{"compound": "MgZr2Rh", "space_group": "P4mm", "system": "at 6 GPa", "method": "MACE-MPA-0 (machine-learned potential)", "remark": "without LO-TO splitting", "maximum zone-center phonon frequency (no LO-TO splitting) [1/cm]": 267}
{"compound": "tetragonal BiIn4Sb2Se", "space_group": "I-42m, No. 121", "system": "(100) biaxial strain, ε = -1%", "method": "PET-OMAD-S (machine-learned potential)", "remark": "without LO-TO splitting", "maximum zone-center phonon frequency (no LO-TO splitting) [1/cm]": 178}
{"compound": "CdHf3N4", "space_group": "Pm-3m", "method": "DFT (LDA)", "remark": "without LO-TO splitting", "maximum zone-center phonon frequency (no LO-TO splitting) [1/cm]": 554}
{"compound": "orthorhombic zirconium vanadium nitride (Zr2VN3)", "space_group": "Amm2, No. 38", "method": "DFT-PBEsol", "remark": "without LO-TO splitting", "maximum zone-center phonon frequency (no LO-TO splitting) [1/cm]": 553}